Calculated properties

When a free-standing 0.57 nm diameter [100] nanowire of tetragonal W2N (I41/amd, No. 141) (9 atoms per unit cell, composition W6N3) is calculated with r2SCAN meta-GGA (remark: partly reconstructed from the ideal cut; magnetic here, unlike the bulk, perhaps spuriously), the largest atomic magnetic moment is 0.23 μB, the lowest atomic magnetic moment (negative if opposed to the largest) is -0.12 μB and the net sum of the atomic magnetic moments (per 9-atom cell) is 0.51 μB.
We ran HISS on a carbon interstitial paired with a carbon interstitial in 4H-SiC (spin state with total moment 1 μB for defect charge +1 and 0 μB for defect charge 0) (remark: this method missed its lab check) and found that its transition level above valence band (+1/0) is 0.87 eV and its transition level below conduction band (+1/0) is 2.81 eV.